First-principles data

[r2SCAN+D3(BJ)] monoclinic Sn2Pt2SbS7 (Pm), pair arrangement: intermediate: minimum distance between the two antimony atoms = 3.701 Å